First-principles data

When a neutral vacancy on the niobium sublattice (V(Nb)) (site 1 of 2) in Ti3Nb2Ru6Al (space group #25) (24-atom host supercell, chemical potentials taken from the elemental phases) is calculated with HSE (remark: doubtful: it includes the strain energy of another functional's geometry), the defect formation energy is 3.0 eV.
When a neutral niobium interstitial (Nb(i)) in Ba3MgTaNbO9 (space group #156) (30-atom host supercell, chemical potentials taken from the elemental phases) is calculated with HSE (remark: doubtful: it includes the strain energy of another functional's geometry), the defect formation energy is 6.7 eV.